When RbHg2ScTe4 in I222 is calculated with r2SCAN meta-GGA, the K0 is 12 GPa.
When Hg3SnSe3Te in Amm2 is calculated with WC, the average volume per atom is 25 Å^3/atom.